{"formula": "isolated neutral Sn–Re diatomic system", "case": "lowest electronic state obtained, classical binary collision, repulsive part of the potential only, energy in the centre-of-mass frame", "xc": "scalar-relativistic r2SCAN", "remark": "not checked against measurements", "transport cross-section σ_tr at E = 100 eV [Å²]": 5.60, "transport cross-section σ_tr at E = 300 eV [Å²]": 3.62, "transport cross-section σ_tr at E = 1000 eV [Å²]": 2.08, "transport cross-section σ_tr at E = 3000 eV [Å²]": 1.18}
{"formula": "isolated neutral Zr–Xe diatomic system", "case": "lowest electronic state obtained, classical binary collision, repulsive part of the potential only, energy in the centre-of-mass frame", "xc": "scalar-relativistic LDA", "remark": "not checked against measurements", "transport cross-section σ_tr at E = 100 eV [Å²]": 5.87, "transport cross-section σ_tr at E = 300 eV [Å²]": 3.59, "transport cross-section σ_tr at E = 1000 eV [Å²]": 1.92, "transport cross-section σ_tr at E = 3000 eV [Å²]": 1.03}
{"formula": "isolated neutral Ga–Pt diatomic system", "case": "lowest electronic state obtained, classical binary collision, repulsive part of the potential only, energy in the centre-of-mass frame", "xc": "scalar-relativistic r2SCAN", "remark": "not checked against measurements", "transport cross-section σ_tr at E = 100 eV [Å²]": 4.58, "transport cross-section σ_tr at E = 300 eV [Å²]": 2.99, "transport cross-section σ_tr at E = 1000 eV [Å²]": 1.70, "transport cross-section σ_tr at E = 3000 eV [Å²]": 0.953}
{"formula": "isolated neutral Tc–Cs diatomic system", "case": "lowest electronic state obtained, classical binary collision, repulsive part of the potential only, energy in the centre-of-mass frame", "xc": "scalar-relativistic MP2", "remark": "not checked against measurements", "transport cross-section σ_tr at E = 100 eV [Å²]": 5.51, "transport cross-section σ_tr at E = 300 eV [Å²]": 3.56, "transport cross-section σ_tr at E = 1000 eV [Å²]": 1.97, "transport cross-section σ_tr at E = 3000 eV [Å²]": 1.07}